Calculated properties

an N vacancy near the interface of HfO2 on GaN(0001) (4.1 Å into the GaN from interface 1, the Ga face, (0001), of GaN against HfO2, at a site bonded to 4 Ga) was studied in HSE06 (remark: one site in one model), where its total spin moment in charge state +2 equals 1 μ_B, its shortest Ga···Ga separation across the vacancy, charge state +2 equals 3.50 angstrom and its largest Hirshfeld-projected spin on any one atom, an Ga atom, charge state +2 equals 0.17 μ_B.
Within HSE06, a Si dangling bond (backed by three O) with added S near the interface of SiO2 on Si0.75Ge0.25(001) strained to Si (3.6 Å into the a-SiO2 from interface 2) (remark: one site in one model) is found to have a total spin moment in charge state 0 of 1 μ_B, a S–Si bond length, the shortest bond of the S atom, in charge state 0 of 2.113 angstrom, an IAO-based partial atomic charge on S at total charge 0 of -0.22 e and a largest Hirshfeld-projected spin on any one atom, an S atom, charge state 0 of 0.87 μ_B.
Within HSE06, the V_N + 2F defect close to the interface of Si3N4 on the polar faces of GaN (a-Si3N4/GaN(000-1) N-face, interface 2, 1.4 Å into the a-Si3N4) (remark: one site in one model) is found to have a total spin moment in charge state +1 of 0.00 μ_B.
Within HSE06, an O vacancy near the interface of amorphous Al2O3 on bixbyite In2O3(001) (2.5 Å into the bixbyite In2O3 from interface 2, at a site bonded to 4 In) (remark: one site in one model) is found to have a total spin moment in charge state +2 of 0.00 μ_B and a shortest In···In separation across the vacancy, charge state +2 of 3.53 angstrom.
Within HSE06, V_O near the a-La2O3/a-SiO2 interface (interface 1, depth 1.8 Å into a-La2O3, 4 lanthanum neighbors) (remark: one site in one model) is found to have a total spin moment in charge state +1 of 1 μ_B, a shortest La···La separation across the vacancy, charge state +1 of 4.04 angstrom and a largest Hirshfeld-projected spin on any one atom, an La atom, charge state +1 of 0.28 μ_B.
an Al-for-Si substitution at a Si dangling bond whose Si is back-bonded to two C and one N, near the nitrided SiO2/4H-SiC(11-20) interface (0.7 Å on the 4H-SiC side of interface 2) was studied in HSE06 (remark: one site in one model), where its total spin moment in charge state 0 equals 0.00 μ_B, its Al–N bond length, the shortest bond of the Al atom, in charge state 0 equals 1.821 angstrom and its IAO-based partial atomic charge on Al at total charge 0 equals 1.04 e.
Within HSE06, As substituting for the Si of a Si dangling bond with three N back-bonds near the interface of Si3N4 on the polar faces of Al0.25Ga0.75N (a-Si3N4/Al0.25Ga0.75N(000-1) N-face, interface 2, 1.0 Å into the a-Si3N4) (remark: one site in one model) is found to have a total spin moment in charge state -2 of 0.00 μ_B, an As–N bond length, the shortest bond of the As atom, in charge state -2 of 1.959 angstrom and an IAO-based partial atomic charge on As at total charge -2 of 0.20 e.
Within r2SCAN, a-SiOₓ, x = 1.75, with a single La interstitial (net charge +1, mean of per-cell minimum-energy sites) (remark: the glass is a bond-switching model) is found to have a total spin moment M_tot of 0.0 μ_B.